Calculated properties

ring-opening reaction of cyclo[CCCHCHCHCH]* to adsorbed CCHCHCHCHC over Ru(10-15) | rev-vdW-DF2 | C–C separation in the transition state of the bond undergoing scission 1.91 Å | imaginary frequency of the transition state (magnitude, rigid slab) 452 cm⁻¹ | Bader charge on the adsorbate in the transition state (net) -0.99 e | zero-point vibrational energy correction to the forward reaction barrier -0.09 eV
rearrangement of the cyclic adsorbate CCCHCHCH to adsorbed CHCHCHCC on the silicon-terminated (011) facet of PtSi in the b < a < c setting | rev-vdW-DF2 | C–C separation in the transition state of the bond undergoing scission 2.65 Å | imaginary frequency of the transition state (magnitude, rigid slab) 210 cm⁻¹ | Bader charge on the adsorbate in the transition state (net) -1.49 e | zero-point vibrational energy correction to the forward reaction barrier -0.09 eV